Zn$_2$STe in P-4m2 ([001] axis strained uniaxially by -1.6%) was studied in DFT (PBEsol), where its calculated band gap equals 0.91 eV. As measured, unstrained ZnS0.5Te0.5 (alloy) has a band gap of 2.36 eV.
Ru$_2$MoCr$_3$ in R-3m was studied in HSE12s, where its volume equals 12.6 Å³/atom.
Zn$_2$CsBO$_3$Cl$_2$ in R32 was studied in rSCAN, where its mean electron mass equals 0.48 m_e.
B$_2$CS in I-42d was studied in DFT (PBEsol), where its hole mass (harmonic mean over directions) equals 0.334 m_e, its shear modulus (Hill average) equals 217.9 GPa, its Young's modulus (Hill average) equals 492.5 GPa, its elastic constant C11 equals 460.9 GPa and its elastic constant C12 equals 83.52 GPa.
Within SOGGA, Zn$_6$Se$_5$O in Pm (in the Zn$_6$S$_5$O lattice) (remark: doubtful: the gap is so narrow that the bands may be crossed or inverted) is found to have a calculated band gap of 0.10 eV.
Within MS-B86bl, InSbO$_3$ in R3m (at 1.5 GPa) is found to have a calculated smallest direct gap of 3.564 eV.
NiMo in Pmma (in the MoRh lattice) was studied in DFT (PBEsol) (remark: doubtful), where its mean Fermi velocity equals 2.844 10⁵ m/s.
Cd2MnI2Cl4 in C2/m was studied in MS2 (remark: doubtful: it includes the strain energy of another functional's geometry), where its energy of formation equals -1.01 eV/atom.
Within HSEsol, Cs2AuBr in Fm-3m is found to have a volume of 38.4 Å³/atom.
NiCuMoTi$_3$ in I4/mmm was studied in EAM (force field), where its shear modulus (Hill average) equals 54.56 GPa, its Young's modulus (Hill average) equals 143.8 GPa, its highest zone-centre vibration of the computed cell equals 284.8 cm⁻¹, its Poisson's ratio (Hill average) equals 0.318, its longitudinal speed of sound in a polycrystal equals 5.579 km/s and its transverse speed of sound in a polycrystal equals 2.881 km/s.
AlIn$_3$Se$_6$ in R3 (+1.5% biaxial strain parallel to (0001), zero out-of-plane strain) was studied in r2SCAN meta-GGA, where its mean distance to the nearest neighbour equals 2.643 Å, its shortest distance from Al to its first shell of neighbours equals 2.587 Å and its longest distance from Al to its first shell of neighbours equals 2.642 Å.
Within TM, RhYTe in F-43m ((111) biaxial strain, ε = -2.4%) is found to have an energy relative to the unstrained cell of 15.29 meV/atom and a mean in-plane stress, positive in tension of -4.598 GPa.
Within DFT (PBEsol), Al2PBi in Pmc21 is found to have a lowest optical phonon at the zone centre (negative if imaginary) of 31.45 cm⁻¹, a mean lattice thermal conductivity at 300 K of 15.12 W/(m K) and a mean lattice thermal conductivity at 300 K with a single isotope of each element of 15.12 W/(m K).
BiSr$_2$LiO in P4/mmm was studied in PBEsol+D3(BJ) (remark: without LO-TO splitting), where its top optical phonon equals 301 cm-1.
PbIr$_2$Sc in Fm-3m was studied in HSE06 hybrid DFT, where its lowest optical phonon at the zone centre (negative if imaginary) equals 103.0 cm⁻¹.
Within HSE06 hybrid DFT, YNa$_2$AsO$_4$ in P2/m (remark: without LO-TO splitting) is found to have a top optical phonon of 527 cm-1.
Tl$_2$SrP$_2$ in C2/m was studied in DFT (PBEsol) (remark: doubtful: it relaxed to a cell whose proportions differ from the given one's by over 8%), where its density of states within about 0.4 eV of the Fermi level equals 0.078 states/eV per atom and its highest zone-centre vibration of the computed cell equals 273.6 cm⁻¹.
Within DFT (PBEsol), Mg2GeZn2O5 in R3m is found to have a volume of 12.6 Å³/atom.
AuYGe in P6$_3$mc was studied in r2SCAN meta-GGA, where its lowest optical phonon at the zone centre (negative if imaginary) equals 67.22 cm⁻¹.
NiPtIr$_2$ in I-4m2 was studied in PET-OMat-S (machine-learned potential), where its bulk modulus equals 271 GPa.
Ni$_2$CaSi$_2$N in I4/mmm was studied in DFT (PBEsol), where its energy of formation equals -0.85 eV/atom.
Pb$_2$PtCaO$_6$ in Cmmm (at 5 GPa) was studied in PET-OMat-S (machine-learned potential), where its volume equals 14.2 Å³/atom.
Within SCAN+rVV10, RhIrSr$_2$N$_2$ in Pmmm is found to have a density of states within about 0.2 eV of the Fermi level of 0.323 states/eV per atom.
Within TASK, alpha-chromic oxide (remark: not the ground state) is found to have a largest spin moment on one atom of 3.138 μB. When it is measured, the ordered moment is 2.76 μB (corundum, for Cr).